DFT results

Within r²SCAN on HSE06 geometries, a C-on-B substitution adjacent to a C-on-N substitution in h-BN (at the measured lattice, charge +1, spin 1/2, about C2v symmetry, nucleus: N with 1 C at 1.36 Å and 2 B at 1.48 to 1.51 Å, 2.41 Å from the atom with the most spin, mean of 2 alike) (remark: in a test radical the isotropic part was over 25% off the all-electron value) is found to have a ¹⁴N isotropic hyperfine coupling constant of 4.14 MHz and a ¹⁴N dipolar HFCC A$_{dip}$ (A∥ = A$_{iso}$ + 2A_dip) of 3.78 MHz.
Within DD-PBE0 on HSE06 geometries, a Be-on-Al substitution adjacent to a Mg-on-Al substitution in AlN (charge -1, spin 1/2, about Cs symmetry, nucleus: N with 1 Be at 1.83 Å, 2 Al at 1.90 Å and 1 Mg at 2.20 Å, with the most spin) is found to have a ¹⁴N isotropic hyperfine coupling constant of 19.0 MHz, a ¹⁴N dipolar HFCC A$_{dip}$ (A∥ = A$_{iso}$ + 2A_dip) of 31.7 MHz, a C$_{Q}$(¹⁴N) of 5.36 MHz and an integrated spin magnetization in the atom's Voronoi volume of 0.675 electrons.
Within PBEsol on HSE06 geometries, an Al-on-Si substitution adjacent to a N antisite on the O site in sinoite (Si$_{2}$N$_{2}$O) (charge 0, spin 1, about C1 symmetry, nucleus: N with 1 Si at 1.75 Å and 1 Al at 1.88 Å, part of the defect and with the most spin) is found to have a ¹⁴N isotropic hyperfine coupling constant of 14.2 MHz, a ¹⁴N dipolar HFCC A$_{dip}$ (A∥ = A$_{iso}$ + 2A_dip) of -17.1 MHz, a C$_{Q}$(¹⁴N) of -4.05 MHz and an integrated spin magnetization in the atom's Voronoi volume of 1.435 electrons.
Within HSE06, a Ca-on-Ga substitution adjacent to a S-on-N substitution in GaN (charge +1, spin 1/2, about Cs symmetry, nucleus: N with 4 Ga at 1.92 to 1.96 Å, 2.86 Å from the atom with the most spin, mean of 2 alike) is found to have a ¹⁴N isotropic hyperfine coupling constant of 4.25 MHz, a ¹⁴N dipolar HFCC A$_{dip}$ (A∥ = A$_{iso}$ + 2A_dip) of 3.36 MHz, a C$_{Q}$(¹⁴N) of 0.20 MHz, an asymmetry parameter η of 0.68, an integrated spin magnetization in the atom's Voronoi volume of 0.059 electrons and a s-projected spin magnetization within the atom's PAW sphere of 0.002 electrons.
Al on Si's site next to Al on Si's site in beta-Si3N4 (P63/m) (charge -1, spin 1/2, about Cs symmetry, nucleus: N with 3 Si at 1.74 to 1.75 Å, 2.84 Å from the atom with the most spin, mean of 2 alike) was studied in HSE06, where its ¹⁴N isotropic hyperfine coupling constant equals 5.86 MHz, its ¹⁴N dipolar HFCC A$_{dip}$ (A∥ = A$_{iso}$ + 2A_dip) equals 4.51 MHz, its C$_{Q}$(¹⁴N) equals -1.59 MHz, its asymmetry parameter η equals 0.04, its integrated spin magnetization in the atom's Voronoi volume equals 0.077 electrons and its s-projected spin magnetization within the atom's PAW sphere equals 0.003 electrons.
Within HSE06, a N-on-O substitution adjacent to a N-on-O substitution in InGaZnO$_{4}$ (P2/m) (Ga and Zn ordered in rows, charge -1, spin 1/2, on the O site with 2 Ga and 2 Zn at a mean 2.03 Å and the O site with 2 Ga and 2 Zn at a mean 2.03 Å, about C1 symmetry, nucleus: N with 2 Ga at 1.86 to 1.87 Å and 2 Zn at 1.94 to 2.07 Å, part of the defect, 3.32 Å from the atom with the most spin) is found to have a ¹⁴N isotropic hyperfine coupling constant of -0.37 MHz, a ¹⁴N dipolar HFCC A$_{dip}$ (A∥ = A$_{iso}$ + 2A_dip) of 0.27 MHz, a C$_{Q}$(¹⁴N) of -1.68 MHz, an asymmetry parameter η of 0.50, an integrated spin magnetization in the atom's Voronoi volume of 0.003 electrons and a local p-channel spin population (PAW-sphere projection) of 0.002 electrons.
An Al-on-Si substitution adjacent to a N-on-O substitution in zircon-type HfSiO$_{4}$ (charge +1, spin 1/2, about C1 symmetry, nucleus: N with 1 O at 1.43 Å, 1 Al at 1.94 Å and 1 Hf at 2.15 Å, part of the defect and with the most spin) was studied in DD-PBE0 on HSE06 geometries (remark: this charge is never the stable one), where its ¹⁴N isotropic hyperfine coupling constant equals 38.1 MHz, its ¹⁴N dipolar HFCC A$_{dip}$ (A∥ = A$_{iso}$ + 2A_dip) equals 43.7 MHz, its C$_{Q}$(¹⁴N) equals -7.80 MHz and its integrated spin magnetization in the atom's Voronoi volume equals 0.839 electrons.
A F-on-O substitution adjacent to a N-on-O substitution in anatase TiO$_{2}$ (charge +1, spin 1/2, about Cs symmetry, nucleus: N with 3 Ti at 2.00 to 2.05 Å, part of the defect and with the most spin) was studied in HSE06 (remark: this charge is never the stable one), where its ¹⁴N isotropic hyperfine coupling constant equals 21.1 MHz, its ¹⁴N dipolar HFCC A$_{dip}$ (A∥ = A$_{iso}$ + 2A_dip) equals 36.6 MHz, its C$_{Q}$(¹⁴N) equals 5.66 MHz, its asymmetry parameter η equals 0.17, its integrated spin magnetization in the atom's Voronoi volume equals 0.857 electrons and its s-projected spin magnetization within the atom's PAW sphere equals 0.018 electrons.
Within PBEsol on HSE06 geometries, N on a lattice site adjacent to an O interstitial defect in Ge (at the measured lattice, charge 0, spin 1/2, about C1 symmetry, nucleus: N with 3 Ge at 1.92 to 1.97 Å, part of the defect, 3.03 Å from the atom with the most spin) is found to have a ¹⁴N isotropic hyperfine coupling constant of 40.4 MHz, a ¹⁴N dipolar HFCC A$_{dip}$ (A∥ = A$_{iso}$ + 2A_dip) of 2.97 MHz, a C$_{Q}$(¹⁴N) of -3.16 MHz and an integrated spin magnetization in the atom's Voronoi volume of 0.085 electrons.